HSE06 run on Pt2ZnSi2 [C2/m] finished: K_0 = 161 GPa
PET-OMat-S (machine-learned potential) run on Ge4Si9C [Cm] finished: K_0 = 84 GPa
r2SCAN run on Ba3Sc2Bi4 [C2/m, monoclinic] finished: K_0 = 25 GPa
SOGGA run on MgZrSb [P4/nmm, tetragonal] finished: K_0 = 77 GPa
PET-OMat-S (machine-learned potential) run on Mg4In2AsPN8 [Pm, monoclinic] finished: K_0 = 133 GPa
PBEsol run on MgTi2Pt2 [P4/mbm, tetragonal] finished: K_0 = 158 GPa
PET-OMat-S (machine-learned potential) run on Ag7Au2 [C2/m, monoclinic] finished: K_0 = 97 GPa
PBEsol run on Co5Pt3Ni6 [P3m1, trigonal] finished: K_0 = 241 GPa
PBEsol run on Hf2Ni2GaBi [I-42d, tetragonal] finished: K_0 = 134 GPa
PBEsol run on CdHg3S2TeSe [Amm2] finished: K_0 = 52 GPa
MACE-MPA-0 (machine-learned potential) run on TaNbNiSi2 [Cm, monoclinic] finished: K_0 = 224 GPa
rVV10 run on PdSnSe4 [P2/m, monoclinic] finished: K_0 = 50 GPa
LDA run on CaMg2CdSe4 [I4/mmm] finished: K_0 = 67 GPa
PBEsol run on Ga2Al3P4As [Imm2, orthorhombic] finished: K_0 = 83 GPa
PBEsol run on Ti4Fe2As3 [Amm2, orthorhombic] finished: K_0 = 168 GPa
PBEsol run on AgAl5 [P-3m1] finished: K_0 = 89 GPa
PBEsol run on ZrNbCN [P3m1, trigonal] finished: K_0 = 273 GPa
PET-MAD-S 1.6 (machine-learned potential) run on In3GaSb3As [Pm, monoclinic] finished: K_0 = 40 GPa
PET-OMat-S (machine-learned potential) run on CoGe2 [Fm-3m, cubic] finished: K_0 = 130 GPa
PET-MAD-S 1.6 (machine-learned potential) run on Pd8CuSi2 [Immm, orthorhombic] finished: K_0 = 165 GPa
PBEsol run on Y4Ag2ZnAl [R-3m] finished: K_0 = 71 GPa
PET-OMat-S (machine-learned potential) run on Sc6TeS4 [C2/m, monoclinic] finished: K_0 = 79 GPa
r2SCAN run on Ba4Ru4AsP3 [I4mm, tetragonal] finished: K_0 = 37 GPa
PBEsol run on YSc2N3 [P4/nmm, tetragonal] finished: K_0 = 190 GPa
PBEsol run on Ti2Co2Cu [P4/mbm, tetragonal] finished: K_0 = 177 GPa
PBEsol run on Y2TeS [P63/mmc] finished: K_0 = 84 GPa
r2SCAN run on CaTlInPbBr6 [R3] finished: K_0 = 20 GPa
MACE-MPA-0+D3(BJ) (machine-learned potential) run on Te4O4SeS3 [Cm] finished: K_0 = 32 GPa
r2SCAN run on Ba2CuGa3Ge4 [P-4m2, tetragonal] finished: K_0 = 60 GPa
PBEsol run on Pd2CuSn4 [R-3m] finished: K_0 = 96 GPa
PBEsol run on YSc3Ni4 [R-3m, rhombohedral] finished: K_0 = 99 GPa
HSE06 run on La4SiAs2Se [P2/m, monoclinic] finished: K_0 = 66 GPa